Computed values

zinc blende GaAs [F-43m], gallium–hydrogen complex (Ga$_\text{As}$–H$_\text{i}$), charge -1, Cs symmetry, atom: the defect's H, with 2 Ga as neighbours / DFT-r2SCAN (remark: the cell may be too small) / Einstein frequency along the stiffest axis (all other atoms fixed) 1890 cm-1 / Einstein wavenumber along the intermediate principal axis (all other atoms fixed) 914 cm-1 / single-atom vibrational frequency in the softest direction with all other atoms frozen 382 cm-1
surface reaction SiH$_3$N(CH$_3$)$_2$* → SiH$_2$N(CH$_3$)$_2$* + H* over MnP-structured RhSi(011), Si-terminated, axes b < a < c, with a preadsorbed F density of 10.1 per nm², 1.58 nm² cell / RPBE//rev-vdW-DF2 (remark: the surface itself rearranges; the layer rearranges into a lower form than its reference; it may split as it lands; the layer has a lower arrangement that the search missed; counts from the reactant's rearranged layer; may include a further rebuilding of the surface) / activation energy from the adsorbed reactant 0.35 eV
bare Ir(111), ordered monolayer of the alkyne C6H10 (R-C≡CH → RCC* + ½ H2, R = butyl), 4.49 molecules per nm², 2 per cell / rev-vdW-DF2 (remark: this kind of calculation missed its lab check) / molecular layer thickness, taken as the vertical distance from the uncoated surface's top atom to the layer's top atom, H not counted 6.1 Å
β-SiC, nitrogen interstitial (N$_\text{i}$), charge +1, 2 unpaired electrons, no free-carrier scattering / PBEsol (partly with r2SCAN force constants) + T-matrix and Boltzmann transport (remark: the same calculation in r2SCAN missed its lab check on dopants that give free carriers; the defect's scattering is probably a little low; leaves out scattering by the defect's spin or reorientation; may not be converged in the phonon mesh; from a small supercell, whose images affect the defect strongly) / defect concentration n$_d$ that lowers κ$_L$ by 10% at 300 K 3.7e+18 per cm³ / defect concentration n$_d$ that lowers κ$_L$ by 50% at 300 K 7.2e+19 per cm³
single Re atom on freestanding 1T-PtS$_2$ monolayer with one S vacancy in the top S layer / HSE06+rVV10 on r2SCAN+rVV10 geometries (remark: the same calculation in r2SCAN+rVV10 missed its lab check; the saddle is unconfirmed) / E$_{TS}$ − E$_{free}$ atom for penetration through the sheet -0.82 eV
reaction Ru(cod)(CO)3* → Ru(cod)(CO)2* + CO* on Ru(0001) precovered with 10.1 H per nm², 1.59 nm² cell, cod: 1,5-cyclooctadiene / r2SCAN+rVV10//rev-vdW-DF2 (remark: the same calculation in rev-vdW-DF2 missed its lab check on clean surfaces' barriers; a bond is so stretched that an adsorbate may be little more than its pieces; a ligand is bound by another atom than usual; the search may have missed a lower arrangement of the layer) / activation energy from the adsorbed reactant 0.07 eV
a Si dangling bond (backed by three Si) near the interface of HfO2 on Si(001), 0.7 Å into the Si from interface 2, the lower (001) face of Si against HfO2, total charge 0, reaction: Si-H + H2O → Si-OH + H2 / r2SCAN+rVV10 (remark: one path at one site in one model; an end point may not be fully relaxed; the path dips below its end; not checked against measurements) / ΔE = E$_{final}$ − E$_{initial}$ -0.77 eV
wurtzite GaN [P6$_3$mc], gallium-site potassium (K$_\text{Ga}$), charge +1, spin 3/2, about Cs symmetry, nucleus: Ga with 4 N at 1.92 to 1.94 Å, 1.94 Å from the atom with the most spin, mean of 4 alike / DFT-HSE06 (remark: a state with opposed spins is lower; the ground state is unsure; the isotropic part lacks core polarization) / A$_{iso}$(⁶⁹Ga) -31.9 MHz / anisotropic part (A∥ − a$_{iso}$)/2 of the ⁶⁹Ga hyperfine interaction 0.39 MHz